First-principles data

## wurtzite AlN [P63mc], Os on Al's site, charge -2, spin 3/2, about C3v symmetry, nucleus: Os with 4 N at 2.10 to 2.21 Å, part of the defect and with the most spin
HSE06 results
net spin on the atom (in its Voronoi cell): 1.983 electrons
net s spin on the atom (in its PAW sphere): 0.158 electrons
net p spin on the atom (in its PAW sphere): 0.042 electrons
net d spin on the atom (in its PAW sphere): 1.572 electrons
net f spin on the atom (in its PAW sphere): -0.001 electrons

## GeSe₂ (amorphous), one triplet O2 molecule, solute at rest in its lowest-energy site in one amorphous cell, centred 3.61 Å from the nearest atom of the solute-free host, minimum solute–host separation r(O–Se) = 3.49 Å
r2SCAN+rVV10 results
remark: a learned potential made the glass; the search can miss sites where the gas takes an electron or reacts
harmonic wavenumber of the guest with the glass held still (highest mode): 1610 cm-1
harmonic wavenumber of the guest with the glass held still (2nd highest mode): 70 cm-1
harmonic wavenumber of the guest with the glass held still (3rd highest mode): 60 cm-1
harmonic wavenumber of the guest with the glass held still (4th highest mode): 50 cm-1
harmonic wavenumber of the guest with the glass held still (5th highest mode): 40 cm-1

## the gas-phase ion-pair formation e⁻ + WOCl4(thf) → WOCl4⁻ + THF⁺ + e⁻, thf: tetrahydrofuran
B2GP-PLYP-D3(BJ)//ωB97X-D3(BJ) results
remark: not checked against measurements
thermochemical threshold energy at 0 K: 6.83 eV

## clean (110) InP, reaction Bi(CH3)3(g) → Bi(CH3)2* + CH3* (dissociative adsorption; Bi(CH3)2 goes to the P atom and CH3 to the In atom) at two bonded surface atoms (bare In and bare P), simulation box cross-sectional area: 1.47 nm2
r2SCAN+rVV10 results
change in the cell's outward dipole (at the transition state, from the surface before the step): 0.60 e Å
change in the cell's outward dipole (with the products adsorbed, from the surface before the step): 0.34 e Å

## otherwise clean InN(10-10), reaction Ga(CH3)2* → GaCH3* + CH3* (decomposition of an adsorbed fragment; the group's CH3 moves to a surface In atom that is three or more bonds from its site, and its Ga atom bonds to a surface N atom that is two bonds from its site) at two bonded surface atoms (In-H and N-Ga(CH3)2), 1.61 nm² cell
r2SCAN+rVV10 results
length of the new C-In bond in the product: 2.17 Å
length of the new Ga-N bond in the product: 1.94 Å

## free-standing (111) slab of polar orthorhombic (Pca21) Hf₀.₅Zr₀.₅O₂ with 6 cation layers, polar axis c, Hf and Zr in alternate planes, with 1 × (OH⁻ added on the positive face and H⁺ added on the negative face), doped with 1 Si for Hf per 45 Å² cell, dopants in the outermost cation layer at the polarization's positive face
r2SCAN on r2SCAN+rVV10 geometries results
remark: the same calculation in r2SCAN+rVV10 missed its lab check
segregation energy from the film's middle (negative if favorable): -1.350 eV per Si

## c-Ge (Fd-3m) at a substitutional Cd doping level of 3.4×10²⁰ cm⁻³ (atomic fraction 0.781%), periodically doped with neutral impurities, r2SCAN cell parameters from before doping, excluding SOC, CB edge read at the L point
r2SCAN results
remark: the same calculation in HSE06 missed its lab check
rise of the absorption edge (undoped host with as many holes in rigid bands): 0.637 eV
optical effective mass (undoped host with as many holes in rigid bands): 0.287 m_e
unscreened plasma energy (undoped host with as many holes in rigid bands): 1.81 eV

## clean α-Al₂O₃(0001) surface, Sn atom (bonded to 3 Cl, and to 2 O of the surface) of intact adsorbed SnCl4, θ = 0.73 nm⁻²
r2SCAN ΔSCF on r2SCAN+rVV10 geometries results
remark: its lab check passed, but had no case like this; partly dissociated, with a bond stretched by over 18%; its calibration, in a metal, may not carry over; at best metastable, as a reacted form is lower; less sure, as electrons probably drifted into a level that the hole pulls down
core-level Sn 3d5/2 binding energy (from the vacuum level of the adsorbate-free surface, calibrated to one measured line): 492.73 eV

## Fe at the coincidence interface of Ru(0001) with β-Si3N4(0001), one solute atom per 1.58 nm², matched at 25:3 surface cells, rotated by 30°, Si3N4 strained by 2.6% and 2.6%
RPBE results
remark: not checked against measurements; an idealized interface, with no sites tried inside the Si3N4
segregation energy from a substitutional site in bulk Ru (negative if bound) (most stable site): -0.48 eV

## non-crystalline In-Ga oxide of metal composition In:Ga = 1:2, Ga atom (bonded to 4 O and 1 H; to 4 O without the defect; 1.97 Å from the defect) at an O vacancy holding two H (charge +2; as one H on metal and a hydroxyl; the missing O was bonded to 3 Ga; nearest metals Ga at 2.0 Å, Ga at 2.1 Å, Ga at 2.3 Å, Ga at 2.8 Å and Ga at 3.1 Å)
LAK on r2SCAN geometries results
remark: such values missed their lab check; a learned potential made the glass
quadrupole coupling C_Q of ⁷¹Ga: 23.3 MHz

## bare Mo(110), band of the symmetric Mo-B stretch of B bonded to four Mo (one mode per cell) at the reacting site after the step BH3 → BH2* + H*, 1.1 nm² cell
r2SCAN+rVV10 results
remark: such values missed their lab check in r2SCAN+rVV10; the product may have lower forms
harmonic wavenumber: 535 cm-1
harmonic wavenumber with D in place of H: 503 cm-1

## polar orthorhombic (Pca21) Hf0.5Zr0.5O2 with Sr on 3.12% of the cation sites, compensating vacancies on 1.56% of the O sites and uncompensated vacancies on 1.56% of the O sites, stress-free, one quasi-random Zr16Hf15SrO62 cell
r2SCAN+rVV10 results
mean Bader charge of Sr: 1.59 e
mean Bader charge of Hf: 2.73 e
mean Bader charge of Zr: 2.61 e
mean Bader charge of O: -1.36 e

## alpha-quartz silicon dioxide [P3₂21], complex of substitutional phosphorus on the silicon site and interstitial oxygen (P_Si–Oᵢ), total spin moment of 1 μB in the 0 charge state and 0 μB in the -1 charge state, with a metastable structure in the -1 charge state
HSE06 results
remark: such energies were too low in their lab check
vertical emission energy if radiative (electron capture at charge 0): 2.35 eV
vertical photoionization energy (electron release from charge -1): 5.64 eV
vertical emission energy if radiative (hole capture at charge -1): 2.18 eV
vertical photoionization energy (hole release from charge 0): 5.47 eV

## wurtzite GaN [P63mc], Be on Ga's site next to P on N's site, charge 0, Cs symmetry
PBEsol at r2SCAN's lattice results
mean distance from Be to 3 N neighbours (for the defect's Be): 1.740 Å

## non-crystalline In-Ga oxide of metal composition In:Ga = 2:1, O atom (bonded to 3 In; 3.42 Å from the defect) at an O vacancy holding one H (charge -1; as H on metal; the missing O was bonded to 2 In and 1 Ga; nearest metals Ga at 1.9 Å, In at 2.2 Å, In at 2.3 Å, In at 3.0 Å and In at 3.6 Å)
r2SCAN results
remark: such values missed their lab check; a learned potential made the glass; it may ionize in a larger cell; metals trap two of the electrons, and in HSE06 such forms are almost never as stable as charge +1; includes a lasting rearrangement of the glass
quadrupole coupling C_Q of ¹⁷O: 5.66 MHz
field-gradient asymmetry η: 0.46

## dissociation of adsorbed AlH(CH₃)₂ into adsorbed AlH(CH₃) and CH₃ on the Al/Sc-terminated Al₃Sc(111) surface bearing 3.0 cyclopentadienyl (Cp) per nm², slab area 2.03 × 10⁻¹⁴ cm² per cell
r2SCAN+rVV10//rev-vdW-DF2 results
remark: the same calculation in rev-vdW-DF2 missed its lab check on clean surfaces' barriers; the surface itself rearranges; may include a further rebuilding of the surface; the clean surface's cell may differ in width
energy of the transition state less that on the clean surface, both relative to the gas: 0.61 eV

## interstitial oxygen near the interface between Si₂N₂O and Si(001), depth 0.3 Å in Si (interface 2), bonded to 2 Si in charge state 0 and to 2 Si in charge state -2
r2SCAN results
remark: one site in one model; one charge is only metastable; its rebonding leaves an atom further out short of a bond; the defect moves or rebonds away from this site; the same calculation in HSE06 missed its lab check
transition level above valence band of Si (0/-1): 2.14 eV

## N-incorporated SiO₂ on the polar surfaces of 4H-SiC, Si atom (bonded to 3 C at 1.97 to 2.01 Å; 3.0 Å from the defect's centre; 0.5 Å into the 4H-SiC from the interface at the Si face (0001) of 4H-SiC) at an O vacancy with added H (charge -1; 1.6 Å into the amorphous SiO2 from the interface at the Si face (0001) of 4H-SiC) in a stack
r2SCAN ΔSCF on HSE06 geometries results
remark: atoms' shifts narrowly missed their lab check; one small model of the interface; a lower structure may be missing; the frozen core made Si's shifts 12% too large in test molecules
core-level Si 2p binding-energy shift (relative to the same atom without the defect): -2.65 eV

## gaseous GeF4, name: germanium tetrafluoride
G0W0@ωB97X-D3(BJ)//ωB97X-D3(BJ) results
remark: not checked against measurements
binding energy of occupied level 4 (counted from the highest, with levels of like energy grouped): 21.4 eV
binding energy of occupied level 5 (counted from the highest, with levels of like energy grouped): 37.9 eV
binding energy of occupied level 6 (counted from the highest, with levels of like energy grouped): 38.8 eV

## isolated Au adatom on an unsupported BiOCl monolayer
HSE06 results
remark: the same atoms are lower as another defect; such values missed their lab check
transition level above valence band (+1/-1): 3.02 eV
transition level below conduction band (+1/-1): 0.75 eV
transition level relative to the vacuum level (+1/-1): -5.15 eV

## non-crystalline Ga-Zn oxide of metal composition Ga:Zn = 1:5, mean spectrum of 56 random O atoms, non-defective, convolved with a 1 eV broadening function, energies calibrated using the peak observed for ZnO
LAK with a full core hole on r2SCAN geometries results
remark: not checked against measurements; a learned potential made the glass
peak cross-section of the O K-edge absorption (the only peak): 0.96 Mb

## Pt (platinum) [Fm-3m], loosely packed step along the [11-2] direction on the (111) facet, no reconstruction, monolayer-high, from the (132) vicinal surface with 5.5 Å wide terraces
PBEsol results
remark: such dipoles came out smaller than the few measured ones
step dipole moment per period (positive if it lowers the work function): 0.255 D

## Co atom dissolved interstitially in amorphous AlN, total charge +1, E_F halfway between the band edges, sample mean over cells with the metal at each cell's lowest-energy site
PBEsol on r2SCAN geometries results
remark: not checked against measurements; a learned potential made the glass
solution energy (against bulk Co): 1.74 eV
solution energy (against a free Co atom): -4.08 eV

## InGaZnO₄ (IGZO), O knock-on, layered, Ga/Zn-ordered structure, axes b < a < c, bonded to 3 In and 1 Zn, 182-atom cell at 0 K, kicked about 3° off [010], 43° from pointing at a bonded neighbour, on a line that passes 0.2 Å from the O atom 3.3 Å ahead, one trajectory after a recoil of 14.3 eV
r2SCAN molecular dynamics results
remark: may be off, as a trajectory didn't conserve energy well
distance of the struck atom from its site (at 28.71 fs): 2.59 Å
distance of the struck atom from its site (at 42.85 fs): 3.09 Å
distance of the struck atom from its site (at 62.14 fs): 3.18 Å
distance of the struck atom from its site (at 92.6 fs): 3.83 Å
distance of the struck atom from its site (at 142.03 fs): 3.58 Å
distance of the struck atom from its site (at 208.13 fs): 3.66 Å